Calculated properties

## NiSi2 (nickel disilicide) (Fm-3m), O at a vacancy trap on the Ni sublattice, vacancy creation plus O insertion beside 2 Si, H2O dissociating to supply O and give off H2, removed Ni at the pure element's chemical potential
r2SCAN+rVV10 on rescaled r2SCAN geometries results
remark: not checked against measurements
E_sol (no ZPE): 2.80 eV
E_sol incl. r2SCAN ZPE: 2.58 eV

## reaction ScCp2Cl* → ScCp2* + Cl* on Al/Sc-terminated Al3Sc(111) precovered with 6.9 Cl per nm², surface cell area 2.03 nm²
rev-vdW-DF2 results
remark: this method missed its lab check on clean surfaces' barriers; the barrier may be too high, as the path starts above the reactants' lowest state; any barrier to entering the layer is left out
saddle-point energy with respect to the gaseous reactant: -0.29 eV

## OH-terminated bixbyite In2O3(111) with a bridging OH density of 3.4 nm⁻², C atom (in C2F3O2; bonded to 2 O and C) of the adsorbed product of the step OH* + CF3COOH → O2CCF3* + H2O, adsorption density 0.56 nm⁻²
r2SCAN ΔSCF on r2SCAN+rVV10 geometries results
remark: not checked against measurements; the product may have lower forms
initial-state contribution to the C 1s core-level shift relative to C bonded to 2 O and C in gas-phase CF3COOH: -0.97 eV

## rhombohedral molybdenum disulfide, Ce(Mo)
DD-RSH-CAM results
remark: a lower state may be missing; a further charge may be stable; not checked against measurements
maximum stable charge state, q_max: 0.00 e

## ferroelectric orthorhombic hafnium oxide, Ti(Hf)-Sr(Hf), ground-state configuration in each charge state
HSE06 results
remark: the pair may not be bound; the supercell may bias an open shell's anisotropy; not checked against measurements
Fermi level above E_V at which the stable charge state changes between -3 and -4, for a hydrostatic volume change of -1.5%: 5.795 eV
Fermi level above E_V at which the stable charge state changes between -3 and -4, for a hydrostatic volume change of +1.5%: 5.620 eV
(-3/-4) charge transition level above the VBM at -2% biaxial strain in the (001) plane: 5.809 eV
(-3/-4) charge transition level above the VBM at +2% biaxial strain in the (001) plane: 5.593 eV
thermodynamic transition level ε(-3/-4) relative to the valence band maximum, uniaxial stress along [100] giving -1% strain: 5.695 eV
thermodynamic transition level ε(-3/-4) relative to the valence band maximum, uniaxial stress along [100] giving +1% strain: 5.712 eV

## 2H-aluminum nitride, Ga(Al)-B(Al), charge +1, C1 symmetry, local vibrational mode: the 2nd highest of 2
PBEsol at r2SCAN's lattice results
ω_harm: 960 1/cm

## amorphous In-Ga-Zn oxide (In:Ga:Zn = 1:2:1), In atom (bonded to 5 O; 3.27 Å from the defect) at an O vacancy holding one H (charge +1; as H on metal; the missing O was bonded to 1 In and 2 Ga; nearest metals Ga at 1.8 Å, In at 2.3 Å, Zn at 2.8 Å, Zn at 2.8 Å and Zn at 3.1 Å)
LAK on r2SCAN geometries results
remark: such values missed their lab check, which had only other elements; a learned potential made the glass
¹¹⁵In nuclear quadrupole coupling constant (C_Q): -277 MHz

## α-alumina (R-3c), V(O)-La(Al), charge -1, spin 1/2, about C1 symmetry, nucleus: O with 3 Al at 1.79 to 1.90 Å and 1 La at 2.45 Å, 2.45 Å from the atom with the most spin
HSE06 results
¹⁷O principal hyperfine coupling constant (smallest in magnitude): -27.2 MHz
intermediate-magnitude principal value of the ¹⁷O hyperfine tensor: -27.4 MHz
¹⁷O A-tensor eigenvalue of largest magnitude: -43.2 MHz
A_iso^core(¹⁷O): 3.06 MHz

## oxygen vacancy (V_O) in amorphous indium gallium tin oxide with In:Ga:Sn = 1:1:1
r2SCAN results
remark: a learned potential made the glass; not checked against measurements
standard deviation over sites of the lowest single-hop vacancy migration barrier, charge +2: 0.40 eV

## amorphous InGaZnO4 quenched at 270 K/ps, O atom (neighbours Ga at 1.87 Å (which has 4 O), Zn at 1.95 Å (4 O), Zn at 2.01 Å (5 O), Zn at 2.43 Å (5 O)), pristine, quenched model 6, 1 eV broadening, energies calibrated against the measured ZnO peak
r2SCAN with a full core hole results
remark: not checked against measurements; a learned potential made the glass
height of the only peak in the O K-edge absorption cross-section: 1.29 Mb

## SiH2CH3(ads) on Mo3Si(110) (Si-term., 3.0 CO/nm² preadsorbed), surface cell area 1.35 nm²
r2SCAN+rVV10//rev-vdW-DF2 results
remark: the same calculation in rev-vdW-DF2 missed its lab check on clean surfaces
E_f [CH4(g)/SiH4(g)/H2(g) reference]: -1.24 eV
change in adsorbate binding energy from the clean surface (positive = weakened, negative = strengthened): -0.04 eV

## amorphous oxide with a metal composition of In:Ga:Zn = 1:1:2, Ga atom (bonded to 4 O; 2.54 Å from the defect) at interstitial H (charge -1; as H on metal; nearest metals Zn at 1.6 Å, Zn at 1.9 Å, Ga at 2.5 Å, Zn at 2.6 Å and Ga at 3.0 Å)
r2SCAN results
remark: such values missed their lab check; a learned potential made the glass; usually not the lowest form at this charge
⁷¹Ga C_Q: -22.2 MHz
η_Q: 0.71

## β-Ga2O3 (C2/m), K on Ga's site, charge +2, spin 2, on the Ga site with 4 O at a mean 1.84 Å, about C1 symmetry, nucleus: O with 2 Ga at 1.85 to 1.87 Å and 1 K at 2.29 Å, 3.77 Å from the atom with the most spin
HSE06 results
remark: a lower, rearranged state exists; the ground state is unsure; the sign means little, as η is near 1
¹⁷O NQCC: 10.2 MHz
quadrupolar asymmetry parameter η_Q: 0.91

## clean (100) surface of TiN, one impact of a neutral 25 eV Ar atom, normal incidence, aimed 0.1 Å from the highest Ti atom, along a line passing 0.10 Å from Ti 0.2 Å below the top and 0.10 Å from N 2.2 Å below the top, slab at 0 K, depths measured down from the host's highest atom, negative above it
r2SCAN molecular dynamics results
remark: one trajectory, not a mean
depth z of the projectile 46.1 fs into the simulation: -1.43 Å
depth z of the projectile 63.2 fs into the simulation: -2.04 Å
depth z of the projectile 81.1 fs into the simulation: -2.72 Å
depth z of the projectile 97.6 fs into the simulation: -3.37 Å
depth z of the projectile 114.8 fs into the simulation: -4.04 Å
depth z of the projectile 131.7 fs into the simulation: -4.69 Å

## Mo monomer on Ta(110) with a quarter of the first-layer atoms replaced by Ti
transition-state theory on RPBE with PBEsol's prefactor results
remark: not checked against measurements; the added element's arrangement is assumed
rate constant k_hop(25 °C) per path, easiest direction: 12 s⁻¹

## wurtzite zinc oxide (P6_3mc), B(i), net charge +3 e
HSE06 results
remark: rough, as an atom is too loosely held to be harmonic
minimum principal value of the onsite force-constant tensor Φ_ii of the boron atom: 17.0 eV/Å²
on-site IFC of B (intermediate axis): 43.1 eV/Å²
maximum principal value of the onsite force-constant tensor Φ_ii of the boron atom: 50.2 eV/Å²